## RhF6* → RhF5* + F* on Rh(111) already carrying 23.8 × 10¹⁴ B adatoms/cm², 1.01 nm² cell
rev-vdW-DF2 results
remark: this method missed its lab check on clean surfaces' barriers; the layer has a lower arrangement that the search missed; the surface itself rearranges; counts from the reactant's rearranged layer
energy of the activated complex relative to the reactant in the gas phase: -7.23 eV

## reaction Ru(dmpd)2* → Ru(CH3C(CH)CHC(CH2)CH3)(dmpd)* + H* on Ru(0001) precovered with 5.0 O per nm², 1.59 nm² cell, dmpd: 2,4-dimethylpentadienyl
optB88-vdW//rev-vdW-DF2 results
remark: the same calculation in rev-vdW-DF2 missed its lab check on clean surfaces' barriers; any barrier to entering the layer is left out
energy of the activated complex relative to the reactant in the gas phase: -0.94 eV

## elementary step MoBr4* → MoBr3* + Br* on NH-covered Mo(110) with 10.7 preadsorbed NH per nm², 1.12 nm² cell
rev-vdW-DF2 results
remark: this method missed its lab check on clean surfaces' barriers
energy of the activated complex relative to the reactant in the gas phase: -3.16 eV